Calculated properties

When Zn-doped m-Hf$_{0.5}$Zr$_{0.5}$O$_{2}$ (P21/c), 3.12 cat% Zn, with 1.56% compensating O vacancies (clamped to the polar phase's (001) plane at -2% biaxial strain, in its own lowest orientation, one quasi-random Zr16Hf15ZnO63 cell) is calculated with GGA-PBEsol (remark: not checked against measurements), the shortest pseudocubic lattice parameter is 4.932 angstrom, the pseudocubic lattice parameter b$_{pc}$, with a$_{pc}$ ≤ b$_{pc}$ ≤ c$_{pc}$ is 5.131 angstrom and the pseudocubic long-axis length is 5.366 angstrom.
When Bi substituting for Ba at the 180° domain wall on (100) in tetragonal BaTiO$_{3}$ (with a and b clamped to SrTiO3, charge +1, defect at (0, 0, 0) of the non-polar parent's cell, one defect per 65 Å² of wall) is calculated with r²SCAN+rVV10 (remark: not checked against measurements; the defect partly reverses its neighbours; uncorrected for its images' field, which can attract the wall), the trapping energy of the defect at the domain wall, positive if attractive is 0.000 eV and the abs(E$_{domain}$ 1 − E$_{domain}$ 2) of the defect is 0.000 eV.
We ran rev-vdW-DF2 on the surface reaction cyclo[C(C(CH$_{3}$)$_{2}$)CH(O)CHC(CH$_{2}$)CHCH](a) → cyclo[C(C(CH$_{2}$)(CH$_{3}$))CH(O)CHC(CH$_{2}$)CHCH](a) + H(a) on the Ru(0001) facet (remark: this method missed its lab check; the top lies below the separated reactants or products) and found that its E$_{a}$ from the adsorbed reactant is -0.02 eV.
When interstitial Cl in a-InGaZnO$_{4}$ at a reduced density of 5.24 g/cm³ (at a site where it rests at charge -1 as a chloride ion, with Cl bonded to Zn at 2.47 Å, In at 2.68 Å, Fermi level at the conduction band minimum, against ½Cl2) is calculated with DD-PBE0 (remark: a learned potential made the glass; not checked against measurements; one site in one model), the formation energy of the defect in the -1 charge state is -1.86 eV.